Calculated properties

Crystal, Space group, Functional, Electron band mass [m_e]
Sc2SbAsO6, "Pm, no. 6", r2SCAN, 0.80